Calculated properties

amorphous oxide with a metal composition of In:Ga:Zn = 2:1:3, Zn atom (bonded to 4 O; 3.52 Å from the defect) at interstitial H (charge -1; as H on metal; nearest metals Ga at 1.6 Å, Ga at 2.0 Å, Zn at 2.6 Å, Zn at 3.1 Å and In at 3.3 Å)
functional: DFT (r2SCAN)
remark: not checked against measurements; a learned potential made the glass; usually not the lowest form at this charge; without the cell's charged background, about 0.2 eV higher per unit of positive charge; with the core hole its sign may differ
Zn 1s XPS binding energy shift (initial-state approximation) referenced to the mean of all Zn sites in the defect-free film: -0.10 eV
change in the atom's initial-state Zn 1s binding energy on introducing the defect: -0.04 eV

Mo(110), with half a layer of O in threefold hollows (2×1), etch step *Mo + *OH + HCl(g) → *Mo-Cl + H2O(g) (HCl turning OH into H2O; once the site has reacted with 1 HCl), 1.12 nm² cell
functional: RPBE//r2SCAN+rVV10
remark: not checked against measurements; a better way to the gas may need less
maximum energy climb along the path through desorption, from any state to a later one: 0.48 eV

Ru adatom on Hf(0001)
functional: r2SCAN+rVV10
remark: this method missed its lab check on metal adatoms; the slab's magnetism may be an artefact
energy of adsorption from the free atom (negative for stable adsorption): -6.545 eV

aluminum nitride, silicon-on-nitrogen substitution, charge 0, spin 1/2, about C1 symmetry, nucleus: Al with 3 N at 1.86 to 1.89 Å and 1 Si at 2.27 Å, 2.27 Å from the atom with the most spin
functional: r2SCAN on HSE06 geometries
²⁷Al quadrupolar coupling constant: 5.33 MHz
∫(ρ↑ − ρ↓) dV over the atom's Voronoi cell: 0.118 electrons

β-Si3N4(0001) surface with 6.0 NH2 and 6.0 NH groups per nm², N atom (in C12H30HfN3; bonded to 2 C and Hf; accepting an H bond from N; one of 3 alike) of the adsorbed product of the step N-H* + Hf(NEt2)4 → N-Hf(NEt2)3* + HNEt2, coverage 0.67 per nm²
functional: r2SCAN ΔSCF on r2SCAN+rVV10 geometries
remark: not checked against measurements; the product may have lower forms
core-level N 1s binding-energy shift (relative to N bonded to 2 C and Hf in gaseous Hf(NEt2)4): -1.24 eV
initial-state part of the N 1s shift (relative to N bonded to 2 C and Hf in gaseous Hf(NEt2)4): -0.45 eV
final-state (screening) part of the N 1s shift (relative to N bonded to 2 C and Hf in gaseous Hf(NEt2)4): -0.79 eV

the reaction RhF* → Rh* + F* on Rh(111) precovered with 23.8 B per nm², 1.01 nm² cell
functional: r2SCAN+rVV10//rev-vdW-DF2
remark: the same calculation in rev-vdW-DF2 missed its lab check on clean surfaces' barriers; the surface itself rearranges; a bond is so stretched that an adsorbate may be little more than its pieces; the layer rearranges into a lower form than its reference; the layer has a lower arrangement that the search missed; the saddle has no imaginary mode on a rigid slab; counts from the reactant's rearranged layer; the slab's lower magnetic state isn't used
ETS − EIS, with the adsorbed reactant as initial state: 0.19 eV

transfer of one I atom from adsorbed cyclo[CH(SiI2)CHCHCHCH] to the surface, giving cyclo[CH(SiI)CHCHCHCH]*, on the silicon-terminated (111) facet of CoSi2
functional: rev-vdW-DF2
remark: the saddle has no imaginary mode on a rigid slab
I-Si bond length in the transition state (breaking bond): 2.74 angstrom
net charge on the adsorbate at the saddle point (Bader partitioning): -1.06 e
zero-point energy correction to the forward activation energy: -0.02 eV

the gas-phase dissociation AlMe3(NH3) → AlMe3 + NH3
functional: CCSD(T)//ωB97X-D3(BJ)
remark: not checked against measurements
bond dissociation energy at 0 K: 0.99 eV

polar orthorhombic (Pca21) HfO2 with Ce on 6.25% of the cation sites, clamped to the polar phase's (111) plane at +1% biaxial strain, in its own lowest orientation, one quasi-random Hf30Ce2O64 cell
functional: DFT (r2SCAN)
remark: not checked against measurements
energy difference from the polar Pca2_1 film, E − E_film(Pca2_1): 0.0 meV per formula unit

an O vacancy with added Cl near the interface of amorphous SiO2 on amorphous InGaZnO4 (model 2), 1.2 Å into the amorphous InGaZnO4 from interface 1
functional: HISS
remark: one site in one model; the defect moves or rebonds away from this site; a nearby site is lower; a lower structure may be missing; not checked against measurements
reaction energy of passivation with Cl2 as the atomic reservoir, EF at midgap of amorphous InGaZnO4 (negative if exothermic): -0.55 eV
passivation reaction energy with HCl as source and 1/2 H2 as by-product, EF at mid-gap of amorphous InGaZnO4 (negative if exothermic): 0.47 eV

amorphous oxide with a metal composition of In:Ga:Zn = 2:2:1, O atom (bonded to 2 In, 1 Ga and 1 Zn at 1.91 to 2.54 Å), defect-free, quenched sample 3
functional: HSE06 on r2SCAN geometries
remark: such values missed their lab check; a learned potential made the glass
¹⁷O quadrupolar coupling constant C_Q: 3.96 MHz

*CNH → *NH + *C on C49-TiSi2(021) (Si-terminated, cell axes a < c < b)
functional: harmonic transition-state theory on optB88-vdW//rev-vdW-DF2
remark: the same calculation in rev-vdW-DF2 missed its lab check on barriers
log₁₀ of the forward rate constant kf (s⁻¹) at 200 °C: 6.5
log₁₀ of the forward rate constant kf (s⁻¹) at 300 °C: 7.7
log₁₀ of the forward rate constant kf (s⁻¹) at 400 °C: 8.5
log10 of the reverse rate constant in s⁻¹ at 300 °C, per site at unit coverages: -4.9

hydroxylated α-cristobalite SiO2(101) with 4.9 single silanols per nm², etch step (*O)SiF3 + HF(g) → *OH + SiF4(g) (HF breaking the last Si-O back bond, with a neighbouring group of the surface as the proton's relay; once the site has reacted with 2 HF), 1.63 nm² cell
functional: rev-vdW-DF2//r2SCAN+rVV10
remark: not checked against measurements
adsorption energy before reaction (negative if bound): -0.67 eV
reaction energy from the separated reactants to the separated products: -0.18 eV
lowest reaction energy found among the sites, separated reactants to separated products: -0.22 eV
reaction energy to the adsorbed products, referenced to the separated reactants, excluding desorption: -0.45 eV
product desorption energy: 0.26 eV

amorphous In-Ga oxide (In:Ga = 1:1), O atom (of a hydroxyl; neighbours In at 2.07 Å (which has 4 O), In at 2.18 Å (5 O); H at 0.981 Å; 0.98 Å from the defect) at interstitial H (charge +1; as a hydroxyl; nearest metals In at 2.6 Å, In at 2.7 Å, Ga at 2.8 Å, In at 2.8 Å and Ga at 2.9 Å), 1 eV broadening, energy scale calibrated to ZnO's measured peak
functional: r2SCAN with a full core hole
remark: not checked against measurements; a learned potential made the glass
maximum cross-section σ_max of the 1st of 2 O K-edge absorption peaks: 0.61 Mb
peak absorption cross section at the oxygen K edge (2nd peak out of 2): 1.34 Mb

5-atom Cu cluster on H-passivated Si(111) with one H per surface Si atom, lowest form found, unreacted with the surface
functional: DFT-PBEsol
remark: the same calculation in r2SCAN+rVV10 missed its lab check; an atom lies within the surface; includes the cost of raising sunken adatoms to the surface; a larger cell may hold a lower, longer shape; rests on an intact structure that is metastable against reacting with the surface
island binding energy per atom with respect to well-separated adatoms (> 0 if bound): 0.14 eV
ΔE for detaching one adatom to infinite separation on the surface: 0.24 eV

alpha-Al2O3 in R-3c, interstitial H, charge 0, spin 1/2, about S6 symmetry, nucleus: O with 4 Al at 1.86 to 1.97 Å, 4.64 Å from the atom with the most spin, mean of 6 alike
functional: hybrid DFT (HSE06)
remark: this charge is never the stable one
¹⁷O principal hyperfine coupling constant (smallest in magnitude): -1.19 MHz
principal component of A(¹⁷O) with the second-largest magnitude: -1.19 MHz
¹⁷O A-tensor eigenvalue of largest magnitude: -2.09 MHz
core-polarization contribution to the ¹⁷O isotropic hyperfine coupling constant: 0.14 MHz